Simulation summary

crystal, case, functional, remark, result
H interstitial near the Ge(001) interface with HfO2, "0.2 Å into the amorphous HfO2 from interface 1, the upper (001) face of Ge against HfO2, bonded to 1 O at charge +1, bonded to 1 O at charge -1", r²SCAN, "one site in one model; one charge is only metastable; includes a wider rearrangement of the stack; the H stays a proton, with its electrons on the stack's own atoms; its depth differs with its charge; the same calculation in HSE06 missed its lab check", "trap energy ET − EV for the +1/0 transition, referenced to the Ge valence band 0.53 eV; trap energy ET − EV for the +1/-1 transition, referenced to the Ge valence band 0.39 eV"
interstitial H near the interface of GeO2 on Ge(111), "6.2 Å into the Ge from interface 1, bonded to 2 Ge at charge +1, bonded to 1 Ge at charge -1", r²SCAN, one site in one model; a metastable level in HSE06; the same calculation in HSE06 missed its lab check, "trap energy ET − EV for the 0/-1 transition, referenced to the Ge valence band 0.04 eV"